Calculated properties

beta-Ga$_2$O$_3$, N atom occupying an O lattice site, net charge 0, electron spin 1/2, host O site with 3 bonds to Ga averaging 1.87 Å, symmetry close to Cs by PBEsol on HSE06 geometries → total spin population on the Ga atoms -0.01 electrons, total spin population on the N atoms 0.80 electrons, total spin population on the O atoms 0.21 electrons
amorphous indium gallium zinc oxide with an atomic ratio of In:Ga:Zn = 2:2:1, O atom (bonded to 1 In and 2 Ga at 1.84 to 2.03 Å), melt-quench model no. 1, without defects by HSE06 on r2SCAN geometries (remark: such values missed their lab check; a learned potential made the glass) → ¹⁷O QCC (C_Q) 5.28 MHz
OH-terminated α-cristobalite SiO$_2$(101), 4.9 single SiOH/nm², reaction O-HfCl(OH)2* + H2O → O-Hf(OH)3* + HCl (co-reactant's ligand exchange; following O-H* + HfCl4 → O-HfCl3* + HCl and then O-HfCl3* + H2O → O-HfCl2(OH)* + HCl and then O-HfCl2(OH)* + H2O → O-HfCl(OH)2* + HCl; the grafted Hf is bonded to one O and one OH of the surface), slab model with a 1.63 nm² lateral cell by r2SCAN+rVV10 → change in the pre-reaction adsorption energy on including ZPE 0.10 eV, ZPE contribution to the overall reaction energy, with reactants and products both at infinite separation -0.09 eV
amorphous HfO$_2$ sandwiched between TaN(001) electrodes with 4.8 additional O atoms/nm², Ta atom (bonded to 3 O at 2.04 to 2.09 Å and 5 N at 2.09 to 2.52 Å; 0.5 Å outside the electrode's outer plane) in a stack by r2SCAN meta-GGA (remark: one small model of the interface; the stack has a lower, rebuilt form) → ground-state Bader charge of Ta 2.66 e
elementary step CCN* → C2* + N* at the Al/Sc-terminated (111) surface of Al$_3$Sc by harmonic transition-state theory on RPBE//rev-vdW-DF2 (remark: the surface itself rearranges) → log10(k$_f$/s⁻¹) at 200 °C 0.6, log10(k$_f$/s⁻¹) at 300 °C 2.8, log10(k$_f$/s⁻¹) at 400 °C 4.3, log10(k$_{rev}$/s⁻¹) at 300 °C, per site at unit coverages 1.8
gas-phase dissociative electron attachment e⁻ + Si(OH)2(OEt)2 → Si(OH)(OEt)2⁻ + OH by r2SCAN-D4//ωB97X-D3(BJ) (remark: not checked against measurements) → minimum energy thermochemically required for the reaction at 0 K 4.40 eV
CCCCC adsorbed on the Rh(111) surface by rev-vdW-DF2 (remark: this method missed its lab check) → energy of formation from CH$_4$(g) and H$_2$(g) 8.50 eV
MgO, magnesium divacancy ($\mathrm{V_{Mg}}$–$\mathrm{V_{Mg}}$), charge -2, spin 1, about D2h symmetry, nucleus: Mg with 6 O at 2.04 to 2.16 Å, 2.11 Å from the atom with the most spin, mean of 4 alike by r2SCAN on HSE06 geometries (remark: the isotropic part lacks core polarization) → ²⁵Mg Fermi contact term a$_{iso}$ 1.28 MHz, axial component b of the ²⁵Mg hyperfine tensor (A$_∥$ = A$_{iso}$ + 2b) -0.11 MHz